Simulation summary

aqueous reaction in which the ClO⁻ anion oxidizes the germanium–silicon bond of the SiGe model cluster Ge(OH)₃-SiH₃, 3 further explicit waters, etchant at 1 mol/L, multistep oxidation by ωB97M-V/C-PCM//B3LYP-D4 (remark: this method missed its lab check; only the oxidant's O transfer was searched, and its Cl transfer may be much faster; ωB97M-V's barriers for Ge and SiGe are far above those from measured etch rates) -> effective activation Gibbs energy at 25 °C (maximum rise above the lowest preceding minimum, reactants included) 21.6 kJ mol⁻¹, log10 of the pseudo-first-order Eyring rate constant per bond in s⁻¹ at 25 °C and 1 mol/L etchant 9.0
non-crystalline In–Ga–Zn oxide with [In]:[Ga]:[Zn] = 5:1:6, H atom (neighbours Zn at 1.71 Å (which has 3 O), Zn at 1.73 Å (3 O), Zn at 2.08 Å (4 O); nearest O at 2.72 and 2.88 Å) at an O vacancy holding one H (charge -1; as H on metal; the missing O was bonded to 4 Zn; nearest metals Zn at 1.8 Å, Zn at 1.9 Å, Zn at 2.1 Å, Zn at 2.1 Å and Ga at 3.5 Å) by LAK on r2SCAN geometries (remark: such values missed their lab check, which had only other elements; a learned potential made the glass; it may ionize in a larger cell; metals trap two of the electrons, and in HSE06 such forms are almost never as stable as charge +1; the sign means little, as η is near 1) -> C_Q(²H) -0.041 MHz, quadrupolar asymmetry parameter ηQ 0.95